Simulation summary

Formula & Symmetry & Method & Result \\
\hline
SiSn & F-43m & r²SCAN & highest zone-center phonon frequency of the computed cell 349.9 cm^-1 \\
ordered Al₀.₇₅Ga₀.₂₅As & P4̄3m & PET-MAD-S 1.6+D3(BJ) (machine-learned potential) & highest zone-center phonon frequency of the computed cell 379.6 cm^-1 \\
ordered MgTe₀.₇₅Se₀.₂₅ & P4̄3m & PBE & highest zone-center phonon frequency of the computed cell 282.5 cm^-1; alloy formation enthalpy from the F4̄3m parent compounds MgTe and MgSe 13.05 meV per atom \\
ordered ZnSn₀.₇₅Ge₀.₂₅O₃ & Cm & rigid-ion Morse (force field) & highest zone-center phonon frequency of the computed cell 987.4 cm^-1 \\